DFT results

[r2SCAN on HSE06 geometries] GaAs, S–vacancy defect pair (S_As–v_Ga), charge 0, spin 1, about Cs symmetry, nucleus: As with 4 Ga at 2.45 to 2.47 Å, 4.07 Å from the atom with the most spin, mean of 2 alike (remark: the ground state is unsure): quadrupole coupling eQVzz/h of ⁷⁵As = 9.55 MHz, net spin on the atom (in its Voronoi cell) = 0.042 electrons